Simulation summary

According to r2SCAN, InAgRb<sub>2</sub>Cl<sub>6</sub> double perovskite (-1.5% equibiaxial strain in (001)) has a strain energy E<sub>s</sub> of 2.746 meV atom⁻¹ and an average in-plane normal stress (+ tensile, − compressive) of -0.983 GPa.